At the DFT (PBEsol) level, the (001) face of palladium nickel phosphide (PdNi2P) (space group Cmcm, orthorhombic) (slab thickness = 13.0 Å) shows a workfunction of 4.23 eV.

At the optB88-vdW level, the (110) surface of LaYInGa (space group F-43m) (5.3 Å film) (remark: doubtful: it includes the strain energy of another functional's geometry) shows a surface formation energy of 0.95 J/m2.